Computed values

PET-OMat-S (machine-learned potential) predicts that the Nb-W-Au compound NbW2Au3 (P4/mmm) has a bulk modulus K of 205 GPa.
PET-OMat-S (machine-learned potential) predicts that the Mg-Ti-Rh compound Mg3TiRh4 (P4/mmm) has a bulk modulus K of 133 GPa.
HSE06 predicts that Ta2CoAl3 (R-3m) has a bulk modulus K of 189 GPa.
MACE-MPA-0+D3(BJ) (machine-learned potential) predicts that As1 I1 Te1 (P6_3mc) has a bulk modulus K of 28 GPa.
PET-MAD-S 1.6 (machine-learned potential) gives the zirconium nitride Zr4N3 (R-3m) (remark: doubtful: the cell is unstable against strain in DFT) a bulk modulus K of 164 GPa.
PBEsol predicts that Ba4 O1 S3 (C2/m) has a bulk modulus K of 47 GPa.
PET-OMat-S (machine-learned potential) predicts that the Mg-Ta-Pd compound Mg3TaPd4 (P4/mmm) has a bulk modulus K of 107 GPa.
PBEsol predicts that the La-Rh-Ag-Au compound La4Rh4AgAu (C2/m) has a bulk modulus K of 80 GPa.
PET-MAD-S 1.6 (machine-learned potential) gives Ba1 In2 Se2 Te2 (Cccm) a bulk modulus K of 23 GPa.
optB88-vdW gives Cd2 In1 Li1 Se2 Te2 (Fmm2) a bulk modulus K of 34 GPa.
PBEsol predicts that the Ta-Rh-Ir compound TaRhIr2 (P4/mmm) has a bulk modulus K of 335 GPa.
PET-OMAD-S (machine-learned potential) gives the vanadium tungsten germanide VWGe (P-62m) a bulk modulus K of 216 GPa.
PBEsol predicts that Au1 Cu2 Ga3 Sn3 Zr3 (P-1) has a bulk modulus K of 116 GPa.
CHGNet 0.3.0 (machine-learned potential) gives Ba3Cu2O5 (Immm) a bulk modulus K of 87 GPa.
PBEsol gives VCoGa2 (P4/mmm) a bulk modulus K of 179 GPa.
HSE06 gives Ag1 Cl6 Ge1 Tl1 (P312) a bulk modulus K of 15 GPa.
PET-MAD-S 1.6 (machine-learned potential) gives As2 Ga6 P1 Sb3 (P3m1) a bulk modulus K of 57 GPa.
HSE06 predicts that AgCu2Sn (P4mm) has a bulk modulus K of 85 GPa.
rVV10 gives MgGa2Se4 (R-3m) a bulk modulus K of 36 GPa.
PBEsol predicts that the tungsten vanadium nitride WVN (C2/m) has a bulk modulus K of 315 GPa.
PET-OMAD-S (machine-learned potential) gives the indium bismuth nitride In4BiN3 (P-43m) a bulk modulus K of 88 GPa.
PET-OMat-S+D3(BJ) (machine-learned potential) gives Li3 S3 Sb1 Se1 (Cm) a bulk modulus K of 34 GPa.
MACE-MPA-0 (machine-learned potential) predicts that the beryllium tin bismuth antimonide Be2Sn2BiSb3 (C2) has a bulk modulus K of 55 GPa.
PET-OMAD-S (machine-learned potential) predicts that ordered Sc0.625Ga0.375N (Pmmm) has a bulk modulus K of 203 GPa.
PBEsol predicts that the Ta-Cu-Pt-Al compound Ta4CuPtAl4 (Amm2) has a bulk modulus K of 176 GPa.
PET-OMat-S (machine-learned potential) predicts that NbRuSi (I4mm) has a bulk modulus K of 204 GPa.
r2SCAN gives rock-salt ScP (Fm-3m) a bulk modulus K of 102 GPa.
PET-MAD-S 1.6 (machine-learned potential) gives Cd3HgZn3S7 (R3m) a bulk modulus K of 63 GPa.
PET-OMAD-S (machine-learned potential) gives C1 Hf3 N3 Ta1 (Pm-3m) a bulk modulus K of 266 GPa.
PBEsol predicts that the Ca-Y-Ni compound CaYNi2 (P4/mmm) has a bulk modulus K of 64 GPa.
PBEsol gives ordered CdS0.6Te0.4 (I-4m2) a bulk modulus K of 52 GPa.
PET-MAD-S 1.6 (machine-learned potential) predicts that ordered GaP0.4Sb0.6 (Imm2) has a bulk modulus K of 58 GPa.